DFT results

| Crystal | Space group | Theory | Result |
|---|---|---|---|
| RbHgNpTe$_3$ | Cmcm | r²SCAN+rVV10 | Bader volume averaged over Rb sites 29.2 Å³; Bader volume averaged over Hg sites 26.8 Å³; Bader volume averaged over Np sites 23.6 Å³; Bader volume averaged over Te sites 45.4 Å³ |
| Ta2W2O11 | C2 | r2SCAN | Bader volume averaged over Ta sites 10.9 Å³; Bader volume averaged over W sites 8.8 Å³; Bader volume averaged over O sites 16.0 Å³ |
| SrCaPdZn | R3m | r²SCAN+rVV10 | Bader volume averaged over Sr sites 30.2 Å³; Bader volume averaged over Ca sites 31.3 Å³; Bader volume averaged over Pd sites 35.5 Å³; Bader volume averaged over Zn sites 24.7 Å³ |
| KGeVTe$_3$ | P2$_1$/m | r²SCAN+rVV10 | Bader volume averaged over K sites 22.4 Å³; Bader volume averaged over Ge sites 20.5 Å³; Bader volume averaged over V sites 12.3 Å³; Bader volume averaged over Te sites 41.1 Å³ |
| La$_4$RhIr$_2$ | C2/m | r2SCAN | Bader volume averaged over La sites 26.5 Å³; Bader volume averaged over Rh sites 29.0 Å³; Bader volume averaged over Ir sites 32.8 Å³ |
| V$_3$Ir$_3$Pt$_2$ | Immm | r2SCAN | Bader volume averaged over V sites 9.1 Å³; Bader volume averaged over Ir sites 17.3 Å³; Bader volume averaged over Pt sites 16.3 Å³ |
| SrCu$_2$Si | R-3m | r2SCAN | Bader volume averaged over Sr sites 20.6 Å³; Bader volume averaged over Cu sites 17.4 Å³; Bader volume averaged over Si sites 22.8 Å³ |
| Zr$_4$W$_2$Al$_3$C$_3$ | C2/c | r2SCAN | Bader volume averaged over Zr sites 13.8 Å³; Bader volume averaged over W sites 18.8 Å³; Bader volume averaged over Al sites 18.9 Å³; Bader volume averaged over C sites 11.9 Å³ |
| Tb6FeSb2 | P-62m | r²SCAN+rVV10 | Bader volume averaged over Tb sites 22.1 Å³; Bader volume averaged over Fe sites 31.5 Å³; Bader volume averaged over Sb sites 39.2 Å³ |
| CsTlCoI$_4$ | P2$_1$/m | r²SCAN+U+rVV10 | Bader volume averaged over Cs sites 38.6 Å³; Bader volume averaged over Tl sites 35.5 Å³; Bader volume averaged over Co sites 15.3 Å³; Bader volume averaged over I sites 50.6 Å³ |
| CaNi$_2$Si | Cmcm | r2SCAN | Bader volume averaged over Ca sites 14.4 Å³; Bader volume averaged over Ni sites 18.1 Å³; Bader volume averaged over Si sites 16.1 Å³ |
| CaTiO3 | R-3 | r2SCAN | Bader volume averaged over Ca sites 11.6 Å³; Bader volume averaged over Ti sites 7.1 Å³; Bader volume averaged over O sites 13.9 Å³ |
| Sc$_7$Ag$_2$Te$_2$ | Imm2 | r2SCAN | Bader volume averaged over Sc sites 14.9 Å³; Bader volume averaged over Ag sites 38.2 Å³; Bader volume averaged over Te sites 38.1 Å³ |
| hexagonal perovskite RbMgH$_3$ | - | r2SCAN | Bader volume averaged over Rb sites 25.0 Å³; Bader volume averaged over Mg sites 6.1 Å³; Bader volume averaged over H sites 13.4 Å³ |
| Mn$_3$Ir | P4/mmm | r2SCAN | Bader volume averaged over Mn sites 12.2 Å³; Bader volume averaged over Ir sites 20.3 Å³ |
| Ce$_2$Rh$_3$Si$_5$ | Ibam | r2SCAN | Bader volume averaged over Ce sites 18.9 Å³; Bader volume averaged over Rh sites 19.4 Å³; Bader volume averaged over Si sites 14.6 Å³ |
| La$_2$Mn$_2$O$_7$ | Fd-3m | r²SCAN+U | Bader volume averaged over La sites 17.1 Å³; Bader volume averaged over Mn sites 7.2 Å³; Bader volume averaged over O sites 12.5 Å³ |
| Rb$_3$BaNi$_2$F$_9$ | P-3m1 | r²SCAN+U | Bader volume averaged over Rb sites 24.7 Å³; Bader volume averaged over Ba sites 24.6 Å³; Bader volume averaged over Ni sites 8.9 Å³; Bader volume averaged over F sites 14.9 Å³ |
| BaMg$_{11}$Ag | C2/m | r2SCAN | Bader volume averaged over Ba sites 30.9 Å³; Bader volume averaged over Mg sites 18.6 Å³; Bader volume averaged over Ag sites 58.7 Å³ |
| Ba$_2$CaIn$_3$Sn$_4$ | P-4m2 | r2SCAN | Bader volume averaged over Ba sites 31.5 Å³; Bader volume averaged over Ca sites 16.0 Å³; Bader volume averaged over In sites 31.2 Å³; Bader volume averaged over Sn sites 38.2 Å³ |
| Cu3Ge | Pm-3m | r2SCAN | Bader volume averaged over Cu sites 11.6 Å³; Bader volume averaged over Ge sites 14.9 Å³ |
| La$_2$RhSi | R3m | r²SCAN+rVV10 | Bader volume averaged over La sites 35.2 Å³; Bader volume averaged over Rh sites 24.5 Å³; Bader volume averaged over Si sites 21.5 Å³ |
| CuSe2 | P63/mmc | r2SCAN | Bader volume averaged over Cu sites 12.3 Å³; Bader volume averaged over Se sites 24.9 Å³ |
| Sn$_3$WO$_6$ | C2/c | r²SCAN+rVV10 | Bader volume averaged over Sn sites 24.0 Å³; Bader volume averaged over W sites 9.1 Å³; Bader volume averaged over O sites 13.6 Å³ |